Computed values

r²SCAN+rVV10 gives tetragonal CsPt4Cd2In5 (P4/nmm) a net magnetic moment of 0.00 μB per atom.